Computed values

Q: What does LAK on r2SCAN geometries give for Be-doped GaN (P63mc, 2.78% of Ga sites substituted, 1.2×10²¹ cm⁻³) (periodic array of neutral dopants, at the undoped r2SCAN lattice, no spin-orbit coupling) (remark: not checked against measurements)?
A: The rms hole–impurity matrix element times supercell volume at momentum transfer 0.61 Å⁻¹, 0.17 eV from the band edge is 25 eV Å³.

Task: estimate the TASK on r2SCAN+rVV10 geometries result for 2H-WS$_{2}$:As (P63/mmc, [As] = 7.7×10²⁰ cm⁻³, 2.08% of S sites) (bulk layered crystal, periodic array of neutral dopants, at the undoped r2SCAN+rVV10 lattice, no spin-orbit coupling) (remark: not checked against measurements).
Answer: rms hole–impurity matrix element times supercell volume at momentum transfer 0.66 Å⁻¹, 0.67 eV from the band edge 44 eV Å³